We ran r2SCAN-D4//ωB97X-D3(BJ) on the gas-phase ion-pair formation e⁻ + Ni(CO)(CNMe) → Ni(CNMe)⁻ + CO⁺ + e⁻ (CNMe: methyl isocyanide) (remark: not checked against measurements; the double hybrid and the other functionals disagree) and found that its 0 K thermochemical threshold energy is 15.86 eV.
We ran PBE0-D3(BJ)//ωB97X-D3(BJ) on the gas-phase ion-pair formation e⁻ + GeH2(NMe2) → GeH2⁻ + NMe2⁺ + e⁻ (remark: not checked against measurements; a ground state's spin is unsure; the ion is taken intact, though it has a lower isomer) and found that its 0 K thermochemical threshold energy is 9.65 eV.
We ran CCSD(T)//ωB97X-D3(BJ) on the gas-phase DEA reaction SiH₂BrI + e⁻ → SiH₂I⁻ + Br (remark: not checked against measurements) and found that its 0 K thermochemical threshold energy is 1.64 eV.
When the gas-phase dissociative electron attachment e⁻ + RhCp(NCMe) → Rh(NCMe) + Cp⁻ (NCMe: acetonitrile) is calculated with B2GP-PLYP-D3(BJ)//ωB97X-D3(BJ) (remark: not checked against measurements), the 0 K thermochemical threshold energy is 1.35 eV.
When the gas-phase dissociative ionization e⁻ + BMe2(NEt2) → BMe(NEt2) + CH3⁺ + 2 e⁻ is calculated with ωB97M-V//ωB97X-D3(BJ) (remark: not checked against measurements), the 0 K thermochemical threshold energy is 14.19 eV.
When the reaction MnBr(CO)₂(g) + e⁻ → Mn(CO)₂⁺(g) + Br(g) + 2e⁻ is calculated with CCSD(T)//ωB97X-D3(BJ) (remark: not checked against measurements), the 0 K thermochemical threshold energy is 10.24 eV.
We ran PBE0-D3(BJ)//ωB97X-D3(BJ) on the gas-phase dissociative electron attachment e⁻ + HfCl4(PMe3) → HfCl4⁻ + PMe3 (remark: not checked against measurements) and found that its 0 K thermochemical threshold energy is 0.01 eV.
We ran B2GP-PLYP-D3(BJ)//ωB97X-D3(BJ) on the gas-phase dissociative electron attachment e⁻ + SiH(NMe2) → Si(NMe2) + H⁻ (remark: not checked against measurements) and found that its 0 K thermochemical threshold energy is 2.61 eV.
We ran CCSD(T)//ωB97X-D3(BJ) on the gas-phase dissociative electron attachment e⁻ + GaMe(OMe)2 → GaMe(OMe) + OCH3⁻ (remark: not checked against measurements) and found that its 0 K thermochemical threshold energy is 2.47 eV.
We ran PBE0-D3(BJ)//ωB97X-D3(BJ) on the gas-phase dissociative ionization e⁻ + nHexNH2 → CH3CH2CH2CH2CH2CH2 + NH2⁺ + 2 e⁻ (parent molecule: hexylamine) and found that its 0 K thermochemical threshold energy is 14.61 eV.
We ran B2GP-PLYP-D3(BJ)//ωB97X-D3(BJ) on the reaction CuCl(N₂)(g) + e⁻ → Cu(N₂)⁺(g) + Cl(g) + 2e⁻ (remark: not checked against measurements) and found that its 0 K thermochemical threshold energy is 11.57 eV.
We ran B2GP-PLYP-D3(BJ)//ωB97X-D3(BJ) on the process FeH(CO)₃(g) + e⁻ → Fe(CO)₃(g) + H⁺(g) + 2e⁻ (remark: not checked against measurements; spin-contaminated) and found that its 0 K thermochemical threshold energy is 16.33 eV.